[HSE06+D3] trigonal calcium indium selenide Ca2In2Se5 (P-3m1): calculated band gap = 1.03 eV
[DFT-PBEsol] NbInPb (Cmcm): lowest optical phonon at the zone centre (negative if imaginary) = 49.37 cm⁻¹
[RS-DDH] tetragonal strontium orthogermanate (Sr2GeO4) (I4/mmm), (001) biaxial strain, ε = +2%: calculated band gap = 5.26 eV
[DFT-PBEsol] orthorhombic intermetallic Pt3Zn5 (Cmmm): formation energy = -0.47 eV/atom
[DFT-PBEsol] monoclinic Li2In2Se3Te (C2): hole mass (harmonic mean over directions) = 0.389 m_e, shear modulus (Hill average) = 12.65 GPa, Young's modulus (Hill average) = 33.43 GPa, Poisson's ratio (Hill average) = 0.321, longitudinal speed of sound in a polycrystal = 3.224 km/s
[DFT-HSE06] tetragonal gallium aluminum phosphide GaAl5P6 (P-4m2): calculated smallest direct gap = 2.285 eV
[r2SCAN+SOC] Cd4HgZnS6 (P3m1): hole mass (harmonic mean over directions) = 0.736 m_e
[DFT-PBEsol] orthorhombic Ga5AlP4Bi2 (Pmm2): density of states within about 0.4 eV of the Fermi level = 0.070 states/eV per atom, shear modulus (Hill average) = 36.22 GPa, Young's modulus (Hill average) = 91.73 GPa, Poisson's ratio (Hill average) = 0.266, longitudinal speed of sound in a polycrystal = 4.586 km/s, transverse speed of sound in a polycrystal = 2.588 km/s